First-principles data

DFT-HSE06 run on InAg₂Y₃(101) surface (P4/mmm), 6.8 Å thick finished: average DOS within approximately ±0.2 eV of the Fermi level = 0.521 states/eV per atom
r2SCAN+rVV10 run on Mn2NiO8, sheet finished: largest on-site spin moment = 1.491 μB
r2SCAN+SOC run on NbAu2 (P6/mmm), Pt substituting for Au, 8.33% Pt finished: average DOS within approximately ±0.4 eV of the Fermi level = 0.304 states/eV per atom
PBEsol+SOC run on FeRuLaSi₂(100) surface (I-4m2), 4.1 Å thick finished: average DOS within approximately ±0.2 eV of the Fermi level = 0.722 states/eV per atom, largest on-site spin moment = 1.499 μB, maximum absolute site-resolved orbital moment m_orb = 0.051 μB
DFT-HSE06 run on BiHgBaNa (F-43m), neutral Hg vacancy (VHg), 32-atom supercell finished: calculated largest eigenvalue gap in the neighborhood of the Fermi level = 1.113 eV, calculated HOMO-LUMO energy gap ΔEHL = 1.113 eV
SevenNet-l3i5 (machine-learned potential) run on GdPtP (P-6m2) finished: volume per atom = 19.7 Å³ per atom
DFT-PBEsol run on Zr₂Te(100) surface (C2/m), 15.2 Å thick finished: surface energy γ = 0.90 J/m^2
DFT (LDA) run on WTa₂C₃(001) surface (I4/mmm), 13.2 Å thick finished: work function φ = 4.24 eV
DFT (LDA) run on FeGe2 (I4/mcm), Bi substituting for Ge, 1 in 16 finished: average DOS within approximately ±0.4 eV of the Fermi level = 0.646 states/eV per atom, spin polarisation in the vicinity of the Fermi level = -25.48 %, M_tot per cell = 9.927 μB, largest on-site spin moment = 1.337 μB
DFT (LDA) run on Al₃ZnY₄ (P4/mmm), Hf-for-Y substitution (HfY) (next to 4 Al and 4 Zn), Hf doping level: 12.5% finished: average DOS within approximately ±0.4 eV of the Fermi level = 0.544 states/eV per atom
DFT-PBEsol run on CdNiF₆ (R-3) finished: strong-absorption onset (α = 10 μm⁻¹) = 1.653 eV, RI at 193 nm = 1.145, extinction coefficient κ (λ = 193 nm) = 0.376
DFT-PBEsol run on Mg3GaSn4 (Pmmm), Si substituting for Ga, 1 in 4 finished: average DOS within approximately ±0.4 eV of the Fermi level = 0.434 states/eV per atom